Simulation summary

r²SCAN predicts that a (010) slab of orthorhombic WMn$_{2}$B$_{2}$C (#65) has a surface energy γ of 1.94 J/m².
r²SCAN gives a (011) slab of orthorhombic Ti$_{6}$Ge$_{5}$ (#72) a surface energy γ of 1.69 J/m².
r²SCAN+rVV10 gives a (110) slab of tetragonal ZnGaAlSe$_{4}$ (#82) (remark: may be polar) a surface energy γ of 0.77 J/m².
r²SCAN gives a (100) slab of monoclinic RbBe(BF$_{4}$)F$_{2}$ (#6) a surface energy γ of 0.22 J/m².
r²SCAN predicts that a (10-17) slab of rhombohedral Fe$_{5}$Co$_{3}$Ni$_{2}$ (#166) has a surface energy γ of 2.37 J/m².
r²SCAN gives a (100) slab of orthorhombic Bi$_{2}$Tc$_{2}$O$_{7}$ (#46) a surface energy γ of 0.99 J/m².
r²SCAN gives a (21-31) slab of rhombohedral Fe$_{8}$Si (#148) a surface energy γ of 2.52 J/m².
r²SCAN predicts that a (101) slab of orthorhombic CoRhAs (#62) has a surface energy γ of 1.18 J/m².
r²SCAN gives a (100) slab of monoclinic Y$_{4}$SbO$_{4}$I (#12) a surface energy γ of 0.58 J/m².
r²SCAN predicts that a (01-15) slab of rhombohedral Sc$_{3}$B$_{4}$C (#166) has a surface energy γ of 2.25 J/m².
PBEsol gives a (11-21) slab of hexagonal TiMnGe (#189) (spin-paired calculation) a surface energy γ of 2.33 J/m².
r²SCAN predicts that a (111) slab of γ′-Ni$_{4}$N has a surface energy γ of 1.86 J/m².
r²SCAN predicts that the (02-21) surface of Li11Ni13O32 (R32) has a surface energy γ of 1.45 J/m².
r²SCAN gives a (100) slab of orthorhombic Rb$_{2}$SiP$_{2}$ (#72) a surface energy γ of 0.24 J/m².
r²SCAN gives a (100) slab of cubic Ni$_{4}$Si$_{3}$ (#220) (spin-paired calculation) (remark: perhaps lowered by a distortion) a surface energy γ of 1.07 J/m².
r²SCAN predicts that a (111) slab of columbite TiO$_{2}$ has a surface energy γ of 1.05 J/m². Measurements on TiO2 (rutile, P42/mnm) find a mean surface energy of 2.2 J/m² (anhydrous surface).
r²SCAN gives a (02-21) slab of rhombohedral Fe$_{3}$Rh$_{4}$ (#148) a surface energy γ of 2.31 J/m².
r²SCAN+rVV10 gives a (10-1) slab of monoclinic Mg$_{2}$(CH$_{2}$O$_{2}$N)(BO$_{3}$) (#4) a surface energy γ of 0.66 J/m².
PBEsol gives a (21-30) slab of hexagonal BaCoPd$_{4}$ (#187) a surface energy γ of 1.32 J/m².
r²SCAN+U gives the (10-1) surface of brannerite-type MnV2O6 (C2/m) a surface energy γ of 0.55 J/m².
r²SCAN gives a (10-12) slab of hexagonal WRe$_{2}$C$_{2}$ (#194) a surface energy γ of 3.84 J/m².
r²SCAN predicts that a (102) slab of orthorhombic Ba$_{2}$IrO$_{5}$ (#62) has a surface energy γ of 0.73 J/m².
r²SCAN+rVV10 predicts that the (11-20) surface of As2O3 (R3m) has a surface energy γ of 0.09 J/m².
r²SCAN predicts that the Li3YMn2Zr2N6(10-1) surface (Cm, no. 8) (remark: may be polar) has a surface energy γ of 1.03 J/m².
r²SCAN gives a (001) slab of tetragonal NbV$_{2}$Si (#131) a surface energy γ of 2.23 J/m².
r²SCAN gives a (121) slab of orthorhombic V$_{2}$Os$_{2}$H$_{3}$ (#55) a surface energy γ of 2.10 J/m².
r²SCAN gives a (110) slab of monoclinic Ni$_{4}$B$_{3}$ (#15) (spin-paired calculation) a surface energy γ of 2.21 J/m².
r²SCAN predicts that a (010) slab of monoclinic Rb$_{6}$As$_{2}$TeSe$_{3}$S$_{4}$ (#11) has a surface energy γ of 0.20 J/m².
r²SCAN gives a (01-12) slab of rhombohedral Cr$_{6}$CN$_{3}$ (#146) a surface energy γ of 1.72 J/m².
r²SCAN gives a (0001) slab of rhombohedral Li$_{6}$LaAs$_{3}$ (#160) a surface energy γ of 0.43 J/m².
r²SCAN gives a (112) slab of tetragonal Lu$_{2}$Cd(NO$_{3}$)$_{8}$ (#82) a surface energy γ of 0.11 J/m².
r²SCAN predicts that the (02-21) surface of BeCrN2 (R3m) (no spin) (remark: may be polar) has a surface energy γ of 2.58 J/m².